{"compound": "Si•(Si₂Ge) dangling bond near the HfO2/SiO2/Si0.75Ge0.25(001) interface with the Si0.75Ge0.25 held to the Si in-plane lattice", "system": "0.4 Å into the Si0.75Ge0.25 from interface 1, the upper (001) face of Si0.75Ge0.25 against SiO2, total charge 0, reaction: Si• + H2 → Si-H + H", "method": "LC-ωPBE", "remark": "one path at one site in one model; the released atom ends up bonded, not free; the same calculation in HSE06 missed its lab check", "EIS − E(DB⁰) − E(H2, gas) [eV]": -0.19, "ΔETS vs. DB⁰ + H2(g) [eV]": 1.05, "energy of the separated products relative to the separated reactants [eV]": 0.93}
{"compound": "SiO2 on Si(001) (model 4)", "system": "Si dangling bond (backed by three Si, a centre of the Pb family) near the interface, 1.3 Å into the Si from interface 1, total charge 0, reaction: Si• + H2 → Si-H + H", "method": "RPBE", "remark": "one path at one site in one model; the released atom ends up bonded, not free; the same calculation in HSE06 missed its lab check", "EIS − E(DB⁰) − E(H2, gas) [eV]": 0.73, "ΔETS vs. DB⁰ + H2(g) [eV]": 1.18, "relative energy of the final state (zero: separated neutral dangling bond and H2 gas molecule) [eV]": 0.80, "energy of the separated products relative to the separated reactants [eV]": 1.33}